Simulation summary

1. FeB-type titanium monosilicide [Pnma, #62], Sn_{Si}, 1 of 16 replaced: PW91 (remark: doubtful: it includes the strain energy of another functional's geometry) substitution energy 1.96 eV
2. monoclinic BiSbSe3 [Cm, #8]: HSE06@PBE (remark: doubtful: the step to a band edge, which was taken from another method's bands, may not hold here) computed smallest direct gap 0.606 eV